DFT results

Sn2Ge2SeS2Te (Pm), Pm site ordering, fraction of unlike pairs = 44% | r2SCAN (remark: doubtful: it includes the strain energy of another functional's geometry) | energy relative to the Pm ordering with 67% unlike pairs: 5.049 meV/atom